Computed values

crystal & space group & system & functional & work function [eV] \\
\hline
BaLa2O2(01-13) & P-3m1 & - & r²SCAN & 2.31 \\
Pd5CdP & P4/mmm & (101) surface & r²SCAN & 4.48 \\
YNi4Cu8(310) & I4/mmm & without spin polarization & r²SCAN & 4.41 \\
ordered Ga0.5Al0.5O(0001) & R-3m & - & r²SCAN & 4.24 \\